Calculated properties

With DFT-r2SCAN, we obtain for tetragonal Hf$_{5}$Au$_{2}$Zn (space group #129) (remark: the magnetic order is undecided) a largest atomic moment of 0.32 μB, a magnetisation of 0.04 T, a size of the spin polarisation at Fermi level of 5 % and a lead of parallel spins over the best other order of -2 meV per magnetic atom.
Calculations on Zr9Pd8N6 (space group R32) with DFT-r2SCAN (remark: the magnetic order is undecided) yield a largest atomic moment of 0.17 μB, a magnetisation of 0.00 T, a size of the spin polarisation at Fermi level of 0.00 % and a lead of parallel spins over the best other order of -3 meV per magnetic atom.
Calculations on Ni4OF6 (space group P-1) with r2SCAN+U yield a largest atomic moment of 1.73 μB, a magnetisation of 0.00 T and a lead of parallel spins over the best other order of -15.7 meV per magnetic atom.
With r2SCAN+U, we obtain for monoclinic PbCu$_{7}$W$_{8}$O$_{32}$ (space group #5) (remark: the magnetic order is undecided) a largest atomic moment of 0.75 μB, a magnetisation of 0.02 T and a lead of parallel spins over the best other order of -4 meV per magnetic atom.